Simulation summary

In2O3 in the amorphous state, In atom (bonded to 4 O; to 5 O without the defect; 2.36 Å from the defect) at an O vacancy holding one H (charge +1; as H on metal; the missing O was bonded to 4 In; nearest metals In at 2.2 Å, In at 2.2 Å, In at 2.4 Å, In at 2.6 Å and In at 3.6 Å) by LAK on r2SCAN geometries (remark: such values missed their lab check, which had only other elements; a learned potential made the glass; includes a lasting rearrangement of the glass; the sign means little, as η is near 1) -> nuclear quadrupole interaction constant C_Q(¹¹⁵In) 229 MHz
monoclinic HfO2, Ti_Hf-C_O pair, charge +4, at a 3-fold site of O, C1 symmetry, local vibrational mode: the highest of 3, mainly a stretch of O-C by PBEsol at r2SCAN's lattice (remark: its lab check passed, but had no case like this) -> vibrational frequency in the harmonic approximation 1325 cm^-1
clean (111) surface of copper, (cyclopentadienyl)tris(dimethylamido)hafnium adsorbed on a full inhibitor layer of HCOOH (bound by HCOOH → CHO2* + ½ H2; 6.7 per nm²), less one molecule per cell,, cell footprint 1.48 nm² by r2SCAN+rVV10 (remark: the inhibitors move aside, over an unknown barrier) -> smallest separation between an Hf atom of the molecule and an O atom of an inhibitor 2.35 Å, vertical position of the precursor's Hf atom relative to the topmost non-hydrogen atom of the unperturbed layer, positive above 2.7 Å, q_Bader of the adsorbed molecule 0.26 e
alpha-quartz SiO2 (space group P3221), interstitial Ir, net spin 1 μB at charge +2 and 2 μB at charge +1, in a metastable form at charge +1 by HSE06 (remark: a lower electronic state was found; such values missed their lab check) -> full width at half maximum of the emission band at 0 K for electron capture at charge +2 0.63 eV, emission bandwidth at 0 K for hole capture by a center of charge +1 0.53 eV
reaction Ru(dmbd)(CO)3* → Ru(CH3C(CH)C(CH2)CH3)(CO)3* + H* on Ru(0001) precovered with 10.1 H per nm², 1.59 nm² cell, dmbd: 2,3-dimethylbutadiene by harmonic transition-state theory on r2SCAN+rVV10//rev-vdW-DF2 (remark: the same calculation in rev-vdW-DF2 missed its lab check on clean surfaces' barriers; the search may have missed a lower arrangement of the layer; may be too fast, as any rise to the separated fragments isn't counted) -> log10 of the forward rate coefficient in s⁻¹ at 200 °C 7.7, log10 of the forward rate coefficient in s⁻¹ at 300 °C 8.7, log10 of the forward rate coefficient in s⁻¹ at 400 °C 9.4, log10 of the reactive sticking probability at 300 °C, assuming no blocking by the layer 0.0
isolated neutral S–Ir atom pair, vs. Ecm, classical scattering on the repulsive part of V(r), lowest state found by scalar-relativistic MP2 (remark: not checked against measurements) -> transport cross-section σtr at E = 100 eV 3.93 Å², transport cross-section σtr at E = 300 eV 2.54 Å², transport cross-section σtr at E = 1000 eV 1.38 Å²
the reaction Al(CH3)2* + TaI5* → Al(CH3)2I* + TaI4* on Al-terminated Al3Ta(110) by RPBE//rev-vdW-DF2 (remark: this method puts whole depositions too far uphill) -> ΔE of reaction with adsorbates at infinite separation -1.46 eV
amorphous Si3N4 with surface densities of 4.3 NH2 and 4.3 NH per nm², reaction Mo(CO)6 → Mo(CO)5* + CO at a full inhibitor layer of hexafluoroacetylacetone (enol) (bound by Hhfac + NH2* → C5HO2F6* + NH3; 1.7 per nm²), cell footprint 1.16 nm² by ωB97M-V//r2SCAN+rVV10 (remark: not checked against measurements; its edge-sharing tetrahedra may be unusually reactive; one patch of a glass that a learned potential made; the slab has a lower form) -> ETS relative to the separated reactants 1.53 eV, activation energy from the adsorbed state 2.02 eV, ETS(inhibited) − ETS(uninhibited), each at its best site 0.96 eV, reaction energy from the separated reactants to the adsorbed products 1.29 eV, net reaction energy with reactants and products at infinite separation 1.00 eV
NiCl2(10-14), reaction Ni* + 2 Cl* + pyridine(g) → Ni vacancy + NiCl2(py)(g) (py = pyridine) at a top Ni atom (originally bonded to 5 Cl), 1.44 nm² cell by r2SCAN+rVV10 (remark: not checked against measurements) -> energy of the overall reaction per atom removed 1.95 eV
Ga2O3 in the amorphous state, O atom (bonded to 3 Ga; 3.88 Å from the defect) at an O vacancy holding two H (charge +2; as one H on metal and a hydroxyl; the missing O was bonded to 3 Ga; nearest metals Ga at 1.8 Å, Ga at 1.9 Å, Ga at 2.4 Å, Ga at 3.1 Å and Ga at 3.5 Å) by r2SCAN (remark: such values missed their lab check; a learned potential made the glass) -> ¹⁷O NMR quadrupolar coupling parameter C_Q 6.33 MHz, quadrupole asymmetry parameter η 0.11
polar orthorhombic (Pca21) ZrO2, lattice-matched to the polar phase's (111) plane under -1% biaxial strain, in its own preferred orientation by energy by PBEsol (remark: not checked against measurements) -> smallest pseudocubic lattice constant 5.038 Å, length of the middle pseudocubic axis 5.049 Å, max(apc, bpc, cpc) 5.234 Å
gaseous InMe2(OSiMe3)⁺, doublet, cation of: dimethyl(trimethylsiloxo)indium by ωB97X-D3(BJ) -> zero-point vibrational energy 5.039 eV